amorphous SiO2 surface with an OH density of 4.1 nm⁻², reaction OH* + benzotriazole → C6H4N3* + H2O, surface cell area 1.45 nm², p = 10 Pa
functional: transition-state theory on HSE06-D3(BJ)//r²SCAN+rVV10
remark: r2SCAN+rVV10 missed its lab check on sticking probabilities; one patch of a glass that a learned potential made; the slab has a lower form
activation energy for reaction out of the adsorbed state from the Arrhenius equation at 250 °C: 1.37 eV
log10(k/s⁻¹) from the adsorbed state at 250 °C: -0.6
log10 of the reverse rate constant in s⁻¹ at 250 °C: 8.6
log10 of the fraction of impinging molecules that react at 250 °C: -5.3

SiC [P63mc], Pb on Si's site at the double Shockley stacking fault (6,2) on (0001), 4H polytype, Zhdanov numbers counted towards the Si face, charge 0
functional: r²SCAN (VASP)
relaxation volume Ω_rel in the bulk-like region distant from the fault: 12.4 Å3

Si, substitutional Mg dopant (MgSi), charge -1, spin 1/2, about C3v symmetry, nucleus: Si with 4 Si at 2.34 to 2.36 Å, 6.17 Å from the atom with the most spin, mean of 3 alike
functional: DD-PBE0 on HSE06 geometries
net unpaired spin inside the atomic Voronoi polyhedron: 0.018 electrons

gas-phase reaction In(SiH3)3 → In(SiH3)2 + SiH3
functional: CCSD(T)//PBE0-D3(BJ)
remark: not checked against measurements
bond dissociation enthalpy, ΔH_298: 251.6 kJ/mol